{"formula": "MgAlPO₅", "sg": "#14", "case": "+1.12% shear, axes [010] and [001]", "xc": "DFT-r2SCAN", "computed band gap [eV]": 5.9}